{"formula": "TiSn3S4Se4", "sg": "Pm, no. 6", "case": "bismuth on the tin site (Bi_Sn) (site 3 of 3), 1 in 6", "xc": "vdW-DF2", "remark": "doubtful: it includes the strain energy of another functional's geometry", "substitutional energy [eV]": 0.8}